gas-phase reaction BiH2Et → BiH + C2H6 by r²SCAN-D4//PBE0-D3(BJ) (remark: not checked against measurements; a structure keeps a stray imaginary mode; the products need a change of spin) -> enthalpy of activation at 298 K (one step) 140.2 kJ/mol
gas-phase reaction Hf(CH3)2Cp2 + Si(OH)2(OSiH3)2 → Hf(OSi(OH)(OSiH3)2)(CH3)Cp2 + CH4, second reactant: a molecular model of a geminal silanol; surface modeled: silica by PW6B95-D3(BJ)//ωB97X-D3(BJ) (remark: not checked against measurements) -> enthalpy of activation at 298 K (singlet pathway, from separated reactants) -6.4 kJ/mol
gas-phase abstraction reaction of H atoms with Nb(CH3O)5 to give Nb(CH3O)4(HCHO) and H2 by r²SCAN-D4//ωB97X-D3(BJ) (remark: the same calculation in ωB97M-V missed its lab check on activation energies) -> enthalpy of activation at 298 K (doublet pathway, from separated reactants) -10.6 kJ/mol
gas-phase reaction Mo(NEtMe)6 → Mo(NHMe)(NEtMe)5 + C2H4 by PBE0-D3(BJ) (remark: not checked against measurements) -> enthalpy of activation at 298 K (one step) 251.9 kJ/mol, molar entropy of activation for one step at 298 K and 1 bar 3 J/(mol K)
gas-phase reaction W(NtBu)2(NMe2)2 + H2 → W(NtBu)2H(NMe2) + HNMe2 by PBE0-D3(BJ) (remark: not checked against measurements) -> ΔH^‡ at 298 K for one step, referenced to isolated reactants 120.2 kJ/mol, entropy of the transition state relative to the separated reactants at 298 K and 1 bar, single step -120 J/(mol K)
gas-phase reaction BH2(NH2) → BH + NH3 by ωB97M-V//PBE0-D3(BJ) (remark: not checked against measurements; the saddle lies below the separated products; the program warned about an electronic state) -> enthalpy of activation at 298 K (one step) 453.1 kJ/mol, one-step Gibbs energy of the transition state relative to the reactants at 298 K and 1 bar 450 kJ/mol, one-step Gibbs energy of the transition state relative to the reactants at 500 K and 1 bar 447 kJ/mol, one-step Gibbs energy of the transition state relative to the reactants at 700 K and 1 bar 445 kJ/mol
the gas-phase reaction Pt(MeCp)(CH3)3 → Pt(CH3)2 + cyclo[C(CH3)CHCH(CH3)CHCH] by r²SCAN+rVV10//PBE0-D3(BJ) (remark: the same calculation in ωB97M-V missed its lab check on main-group barriers) -> activation enthalpy at 298 K (one step) 192.4 kJ/mol
gas-phase reaction Se(OiPr)2 → SeH(OiPr) + Me2CO by r²SCAN-D4//PBE0-D3(BJ) (remark: not checked against measurements) -> enthalpy of activation at 298 K (one step) 201.4 kJ/mol
gas-phase reaction TiI4 + H2O → TiI3(OH) + HI by r²SCAN-D4//PBE0-D3(BJ) (remark: not checked against measurements; the barrier from the reactants' complex may be much higher) -> ΔH^‡ at 298 K for one step, referenced to isolated reactants 31.7 kJ/mol
gas-phase reaction PH2(NH2) → PH + NH3 by PBE0-D3(BJ) (remark: not checked against measurements; the products need a change of spin) -> enthalpy of activation at 298 K (one step) 232.8 kJ/mol, molar entropy of activation for one step at 298 K and 1 bar 1 J/(mol K)
gas-phase silylation InCp + SiH4 → In(SiH3) + CpH by PW6B95-D3(BJ)//ωB97X-D3(BJ) (remark: not checked against measurements) -> enthalpy of activation at 298 K (singlet pathway, from separated reactants) 194.5 kJ/mol
reaction TaF5(g) + Si2Cl6(g) → Ta(SiCl3)F4(g) + SiCl3F(g) by ωB97M-V//ωB97X-D3(BJ) (remark: not checked against measurements) -> enthalpy of activation at 298 K (singlet pathway, from separated reactants) 115.6 kJ/mol
gas-phase reaction PtHMe(cod) → Pt(cod) + CH4, cod: 1,5-cyclooctadiene by PBE0-D3(BJ) (remark: not checked against measurements; the saddle lies below the separated products) -> enthalpy of activation at 298 K (one step) 111.9 kJ/mol, molar entropy of activation for one step at 298 K and 1 bar 15 J/(mol K)
gas-phase reaction HfCl4 + H2S → HfCl3(SH) + HCl by ωB97M(2)//PBE0-D3(BJ) (remark: not checked against measurements; the barrier from the reactants' complex may be much higher) -> ΔH^‡ at 298 K for one step, referenced to isolated reactants 68.0 kJ/mol
the gas-phase reaction SiHCl3 + NH3 → SiCl3(NH2) + H2 by r²SCAN-D4//PBE0-D3(BJ) (remark: not checked against measurements; the barrier from the reactants' complex may be much higher) -> ΔH^‡ at 298 K for one step, referenced to isolated reactants 137.1 kJ/mol
gas-phase reaction TiCl3(OEt) → TiHCl3 + MeCHO by PBE0-D3(BJ) (remark: not checked against measurements; the saddle lies below the separated products) -> enthalpy of activation at 298 K (one step) 231.9 kJ/mol, molar entropy of activation for one step at 298 K and 1 bar -4 J/(mol K)
gas-phase reaction Si(OCH3)3(CH2CH2CH3) + Si(CH3)(OSiH3)3 → Si(CH3)(OCH3)2(CH2CH2CH3) + Si(OCH3)(OSiH3)3, second reactant: a molecular model of a methyl; surface modeled: a low-k organosilicate by PBE0-D3(BJ)//ωB97X-D3(BJ) (remark: not checked against measurements) -> enthalpy of activation at 298 K (singlet pathway, from separated reactants) 198.3 kJ/mol
gas-phase reaction SiMe3(OEt) + NH3 → SiMe2(NH2)(OEt) + CH4 by CCSD(T)//PBE0-D3(BJ) (remark: not checked against measurements; the barrier from the reactants' complex may be much higher) -> ΔH^‡ at 298 K for one step, referenced to isolated reactants 202.4 kJ/mol
gas-phase reaction (CH3)3CNH2 → CH3C(CH2)CH3 + NH3 by PBE0-D3(BJ) (remark: the same calculation in ωB97M-V missed its lab check on main-group barriers) -> activation enthalpy at 298 K (one step) 279.8 kJ/mol, S(TS) − S(reactants) at 298 K and 1 bar, single step 7 J/(mol K)
vapor-phase ligand metathesis of HfI4 with SiH2Cl2 giving HfClI3 and SiH2ClI by PBE0-D3(BJ)//ωB97X-D3(BJ) (remark: not checked against measurements) -> enthalpy of activation at 298 K (singlet pathway, from separated reactants) 68.4 kJ/mol
gas-phase reaction V(OtBu)4 → V(OH)(OtBu)3 + Me2C=CH2 by ωB97M-V (remark: not checked against measurements) -> enthalpy of activation at 298 K (one step) 224.6 kJ/mol, one-step Gibbs energy of the transition state relative to the reactants at 298 K and 1 bar 218 kJ/mol, one-step Gibbs energy of the transition state relative to the reactants at 500 K and 1 bar 214 kJ/mol, one-step Gibbs energy of the transition state relative to the reactants at 700 K and 1 bar 210 kJ/mol, molar entropy of activation for one step at 298 K and 1 bar 21 J/(mol K)
gas-phase reaction Si(CH3)3(N(CH3)2) + SiF(OH)(OSiH3)2 → Si(CH3)3(OSiF(OSiH3)2) + HN(CH3)2, second reactant: a molecular model of a silanol beside a fluoride; surface modeled: silica by ωB97M-V//ωB97X-D3(BJ) (remark: not checked against measurements) -> enthalpy of activation at 298 K (singlet pathway, from separated reactants) 13.6 kJ/mol
gas-phase oxidative addition Ru(C2H5)Cp(CO) + H2O → RuH(C2H5)Cp(OH)(CO) by r²SCAN-D4//ωB97X-D3(BJ) (remark: the same calculation in ωB97M-V missed its lab check on activation energies) -> enthalpy of activation at 298 K (singlet pathway, from separated reactants) 71.5 kJ/mol
gas-phase protolysis Ru(C2H5)Cp(CO)2 + CH3OH → Ru(C2H5)(CH3O)(CO)2 + CpH by PBE0-D3(BJ)//ωB97X-D3(BJ) (remark: the same calculation in ωB97M-V missed its lab check on activation energies; the saddle lies below the separated products; part of the path wasn't followed, so the barrier may be higher) -> enthalpy of activation at 298 K (singlet pathway, from separated reactants) 122.5 kJ/mol
the gas-phase reaction SnI4 + NH3 → SnI3(NH2) + HI by ωB97M-V (remark: not checked against measurements; the saddle lies below the separated products; the barrier from the reactants' complex may be much higher) -> ΔH^‡ at 298 K for one step, referenced to isolated reactants 85.1 kJ/mol, ΔG^‡ at 298 K, 1 bar for one step, referenced to isolated reactants 124 kJ/mol, ΔG^‡ at 500 K, 1 bar for one step, referenced to isolated reactants 151 kJ/mol, ΔG^‡ at 700 K, 1 bar for one step, referenced to isolated reactants 178 kJ/mol, entropy of the transition state relative to the separated reactants at 298 K and 1 bar, single step -129 J/(mol K)
gas-phase reaction Sb(OEt)3 + HF → SbF(OEt)2 + EtOH by r²SCAN-D4//PBE0-D3(BJ) (remark: not checked against measurements; the reactants first form a complex; the barrier from the reactants' complex may be much higher) -> ΔH^‡ at 298 K for one step, referenced to isolated reactants -29.9 kJ/mol
gas-phase reaction SiMe3Cl + H2O → SiMe2Cl(OH) + CH4 by PBE0-D3(BJ) (remark: not checked against measurements; the barrier from the reactants' complex may be much higher) -> ΔH^‡ at 298 K for one step, referenced to isolated reactants 173.5 kJ/mol, entropy of the transition state relative to the separated reactants at 298 K and 1 bar, single step -145 J/(mol K)
the gas-phase silylation ZrCl4 + SiH4 → Zr(SiH3)Cl3 + HCl by r²SCAN-D4//ωB97X-D3(BJ) (remark: not checked against measurements; the saddle lies below the separated products) -> enthalpy of activation at 298 K (singlet pathway, from separated reactants) 183.3 kJ/mol
gas-phase reaction Si(CH3)3(OCH(CH2N(CH3)2)(CH3)) → CH3N(CH3)CH2C(CH3)O + SiH(CH3)3 by optB88-vdW//PBE0-D3(BJ) (remark: the same calculation in ωB97M-V missed its lab check on main-group barriers) -> activation enthalpy at 298 K (one step) 261.3 kJ/mol
the gas-phase reaction WBr5 + H2 → WHBr4 + HBr by ωB97M-V (remark: not checked against measurements; spin-orbit coupling is treated only roughly) -> ΔH^‡ at 298 K for one step, referenced to isolated reactants 90.4 kJ/mol, ΔG^‡ at 298 K, 1 bar for one step, referenced to isolated reactants 127 kJ/mol, ΔG^‡ at 500 K, 1 bar for one step, referenced to isolated reactants 153 kJ/mol, ΔG^‡ at 700 K, 1 bar for one step, referenced to isolated reactants 180 kJ/mol, entropy of the transition state relative to the separated reactants at 298 K and 1 bar, single step -123 J/(mol K)
gas-phase reaction Ta(nPr)F4 → TaHF4 + propene by CCSD(T)//PBE0-D3(BJ) (remark: not checked against measurements; the saddle lies below the separated products) -> enthalpy of activation at 298 K (one step) 127.8 kJ/mol
gas-phase reaction ZrCl3(NiPr2) → ZrCl3(NHiPr) + propene by ωB97M(2)//PBE0-D3(BJ) (remark: not checked against measurements) -> enthalpy of activation at 298 K (one step) 274.7 kJ/mol